[transition-state theory on RPBE//r2SCAN+rVV10] α-cristobalite SiO2(101) with a single-silanol surface concentration of 4.9 × 10¹⁴ cm⁻², reaction O-Si(SiCl3)Cl2* + glycol → O-Si(SiCl3)Cl(OCH2CH2OH)* + HCl (co-reactant's ligand exchange; following O-H* + Si2Cl6 → O-Si(SiCl3)Cl2* + HCl; the grafted Si is bonded to one O of the surface; SiCl3 = trichlorosilyl), 1.63 nm² surface cell (remark: r2SCAN+rVV10 missed its lab check on barriers; a higher saddle may lie on the way): log10 of the reaction rate per free site (s⁻¹) from the gas phase at 1 Torr and 100 °C = -10.7, log10 of the reaction rate per free site (s⁻¹) from the gas phase at 1 Torr and 200 °C = -8.8, log10 of the reaction rate per free site (s⁻¹) from the gas phase at 1 Torr and 300 °C = -7.6, log10 of the reaction rate per free site (s⁻¹) from the gas phase at 1 Torr and 400 °C = -6.7
[r2SCAN with HSE06 band edges] YAG (Y3Al5O12) (Ia-3d), Ba on Al's site, on the 24d site with 4 O neighbours at a mean 1.77 Å, in the growth that favours it most, with chemical potentials relative to the elements of -5.18 eV for Ba and -6.85 eV for Al (remark: a lower state may be missing; not converged with the cell's size; an unsure finite-size correction; not checked against measurements): defect formation energy ΔHD,q (q = +3, EF = EV) = 3.37 eV
[r2SCAN ΔSCF on r2SCAN+rVV10 geometries] (0001) face of beta-Si3N4 bearing 6.0 NH2 and 6.0 NH species per square nanometre, N atom (in C7H13HfN2; bonded to 2 C and Hf; accepting an H bond from N) of the adsorbed product of the step N-Hf(C5H5)(NMe2)2* + NH3 → N-Hf(C5H5)(NH2)(NMe2)* + HNMe2 (earlier: HfCp(NMe2)3 binds at N-H and loses NMe2 as HNMe2), at a coverage of 0.67/nm² (remark: not checked against measurements; the product may have lower forms): core-level N 1s binding-energy shift relative to N bonded to 2 C and Hf in gaseous HfCp(NMe2)3, a mean over 3 such atoms = -1.05 eV, initial-state N 1s chemical shift relative to N bonded to 2 C and Hf in gaseous HfCp(NMe2)3, averaged over 3 such sites = -0.30 eV, screening part of the nitrogen 1s chemical shift, ref. N bound to 2 C and Hf in gaseous (C5H5)Hf(NMe2)3, averaged over 3 such atoms = -0.75 eV
[PBEsol ΔSCF on r2SCAN geometries] monoclinic HfO2 (P21/c), Ca on Hf's site next to a vacancy of O, charge -2, on the O site with 3 Hf at 2.04 to 2.14 Å, atom: Hf with 6 O at 2.06 to 2.40 Å, 1.9 Å from the defect (remark: such values missed their lab check, which had only other elements; the frozen core may make Hf's shifts 10 to 20% too large): ΔBE(Hf 4f) vs. defect-free bulk = -0.87 eV
[HISS] F at an interstitial site in amorphous In-Ga-Zn oxide (In:Ga:Zn = 3:1:2 at. ratio) (remark: a learned potential made the glass; not checked against measurements; a lower hop is often missed; one hop doesn't show how mobile it is): std. dev. over sites of the minimum single-hop F migration energy, charge state -1 = 0.52 eV
[HSE06+D3(BJ)] an O vacancy with added F near the interface of amorphous Al2O3 on monolayer WSe2, 1.7 Å into the amorphous Al2O3 from interface 1 (remark: one site in one model; includes a wider rearrangement of the stack; this method missed its lab check): ε(0/-1) − E_VBM (monolayer WSe2) = 1.74 eV
[RPBE] volume diffusion of beryllium in rhodium (remark: the same calculation in r2SCAN missed its lab check): ΔE_sub of Be relative to the most stable Be state there = 0.00 eV, energy of the Be_Rh–V_Rh pair relative to the most stable Be state there = 1.69 eV, E(Be interstitial or interstitialcy) − E(most stable Be state there) = 1.21 eV
[r2SCAN] amorphous In-Ga-Zn oxide (In:Ga:Zn = 1:1:2), O atom (bonded to 2 In and 2 Zn; to 2 In and 1 Zn without the defect; 3.08 Å from the defect) at an O vacancy (charge 0; the missing O was bonded to 1 In, 1 Ga and 2 Zn; nearest metals Ga at 1.6 Å, In at 1.6 Å, Zn at 2.7 Å, Zn at 2.9 Å and Ga at 3.1 Å) (remark: such values missed their lab check; a learned potential made the glass): ¹⁷O quadrupole coupling C_Q (eQV_zz/h) = -2.94 MHz, quadrupolar asymmetry parameter ηQ = 0.50
[optB88-vdW//rev-vdW-DF2] reaction Cu(P(CH3)3)Cp(g) + Al(CH3)3(g) → Cu(s) + Al(CH3)2Cp(g) + P(CH3)3(g) + 1/2 C2H4(g) + 1/2 H2(g) (remark: this method missed its lab check, putting depositions too far uphill): ZPE-uncorrected reaction energy (electronic energies only) = -0.18 eV, Gibbs free energy of reaction at 200 °C and 1 bar partial pressure of each gas = -0.76 eV, Gibbs free energy of reaction at 300 °C and 1 bar partial pressure of each gas = -0.86 eV, Gibbs free energy of reaction at 400 °C and 1 bar partial pressure of each gas = -0.96 eV
[PBEsol] clean α-Al2O3(0001) surface, band of the Hf-O stretch of O bonded to Al and Hf (mixed with the antisymmetric Al-O stretch of O bonded to three Al and Hf; Al-O stretch of O bonded to three Al and Hf; one mode per cell) at the reacting site after the step HfCl3* → HfCl2* + Cl* (earlier: HfCl4 dissociates at its bond to Cl), 1.4 nm² supercell (remark: other bonds also changed, which the equation doesn't show; the product may have lower forms): mean bond distance of the stretching bonds = 1.919 angstrom
[PBE0-D3(BJ)//ωB97X-D3(BJ)] the gas-phase abstraction Pt(CH3)3Cp + O → Pt(CH2)(CH3)2Cp + OH (remark: the same calculation in ωB97M-V missed its lab check on activation energies; the saddle lies below the separated products): activation enthalpy ΔH‡ at 298 K for the triplet pathway from isolated reactants = -20.5 kJ/mol
[LC-ωPBE-D3(BJ)/SMD//B3LYP-D4 with no outer waters] complexation reaction [SnCl2(H2O)] + Cl⁻ ⇌ [SnCl3]⁻ + H2O in aqueous solution (remark: the same calculation in ωB97M-V/SMD missed its lab check; the method's mean absolute error on like measurements is 10.4 log units): common logarithm of the equilibrium binding constant at 25 °C = 9.2
[DD-r2SCAN] GaN (gallium nitride), magnesium-manganese pair (Mg_Ga–Mn_Ga), minimum-energy configuration at every charge state (remark: not checked against measurements): lowest principal value of the elastic dipole tensor for q = -1, EF = E_VBM (positive = expansive) = 2.8 eV, middle of the three eigenvalues of the elastic dipole P, charge state q = -1, Fermi level pinned at the VBM, P > 0 for expansion = 7.3 eV, maximum principal elastic dipole, charge -1, EF − E_VBM = 0 (positive for expansion) = 8.2 eV
[r2SCAN on r2SCAN+rVV10 geometries] a-SiOₓ (x = 1.5, Si44O66 model), one HF molecule (remark: not checked against measurements; the glass is a bond-switching model): binding energy at the deepest site in the host (free gas as zero, negative if bound, median across 5 cells) = -0.45 eV
[B3LYP-D4/C-PCM] first transition state (TS1) along the pathway by which HF breaks the Al–N bond of Al(NH2)2(NH3)-NHAl(NH2)2(NH3) (a cluster representing AlN) in water, 3 further explicit waters, etchant at 1 mol/L, a path on which the metal first binds the new group; at this point: Al-F forms: Al–N distance to the leaving group = 1.975 angstrom, abs(ν_imag) = 144 cm^-1, length of the partially formed Al-F bond = 2.583 angstrom, bond angle between the attacking and departing groups = 90 degrees
[HSE06] HfZrO4 (HZO) (Pc), strontium-hydrogen pair (Sr_Hf–H_i), chemically ordered alloy, most stable configuration at every charge state (remark: not checked against measurements): lowest principal value of the elastic dipole tensor for q = -1, EF = E_VBM (positive = expansive) = 15.6 eV, middle of the three eigenvalues of the elastic dipole P, charge state q = -1, Fermi level pinned at the VBM, P > 0 for expansion = 22.2 eV, maximum principal elastic dipole, charge -1, EF − E_VBM = 0 (positive for expansion) = 23.1 eV